## Cd₂SnS₄ [I4̄2m]
HSE06 results
cell volume per atom: 27 Å3/atom

## Y₆RhIn₂ [P6̄2m]
r2SCAN+SOC results
N(E) within ~0.4 eV of EF: 1.236 states/eV per atom

## WCuAl [P3₁12], (0001) face, film thickness 10.6 Å
BLYP results
electron work function: 4.1 eV

## Mg₃Zr₄ [P6₃/m], (0001) face, film thickness 12.4 Å
EAM (force field) results
γ_surf: 1.2 J/m^2

## Hf₄ZrTiN₂ [C2/m]
PBEsol results
cell volume per atom: 17 Å3/atom

## Sn₂Ge₈SeS₅Te₄ [Amm2]
r²SCAN results
cell volume per atom: 25 Å3/atom

## Ti₄ZnN₂ [Cmcm], neutral Zn-on-Ti antisite defect (Zn_{Ti}) (14-fold site), 42-atom supercell
SG4 results
N(E) within ~0.4 eV of EF: 0.490 states/eV per atom

## orthorhombic iridium monosilicide, (1 1 0) face, film thickness 5.6 Å
SOGGA results
remark: doubtful: it includes the strain energy of another functional's geometry
γ_surf: 2.6 J/m^2

## ordered Sn₀.₂₅Si₀.₇₅ [P3m1], substitutional As on the Sn site (As_{Sn}) (site 2 of 2), 1/8 substitution
r²SCAN results
length of lattice vector a: 4.015 Å
lattice constant c: 13.27 Å
mean distance between the dopant and its 4 nearest neighbours: 2.447 Å
change in average atomic volume: -1.508 %

## Mg₃Y₃Pd₂Au [P6̄2m]
r2SCAN+SOC results
calculated band gap: 0.0 eV

## Zr4Se3Te5 [Pm], sheet, 1 layer
r2SCAN+D3(BJ) results
mean nearest-neighbour distance: 2.776 Å
vertical distance between the top and bottom atoms: 3.697 Å
length of lattice vector a: 3.919 Å
unit-cell parameter b: 13.56 Å

## Zr₂TiSe₃Te₃ [Cm], substitutional Bi on the Se site (Bi_{Se}) (next to 3 Zr), 1/9 substitution
LDA results
N(E) within ~0.4 eV of EF: 0.386 states/eV per atom